Simulation summary

| formula | case | method | remark | core-level In 3d binding-energy shift (relative to its element's mean in the defect-free film) [eV] |
|---|---|---|---|---|
| a-InGaZnO₄ | In atom (neighbours O at 2.14, 2.16, 2.19, 2.20 and 2.20 Å; H at 1.92 Å; nearest metal In at 3.12 Å; 1.92 Å from the defect) at an O vacancy holding one H (charge -1; as H on metal; the missing O was bonded to 3 In and 1 Ga; nearest metals In at 2.1 Å, In at 2.3 Å, Ga at 2.4 Å, In at 2.6 Å and Ga at 3.7 Å) | r²SCAN ΔSCF | not checked against measurements; a learned potential made the glass; metals trap two of the electrons, and in HSE06 such forms are almost never as stable as charge +1; without the cell's charged background, about 0.2 eV higher per unit of positive charge | -0.25 |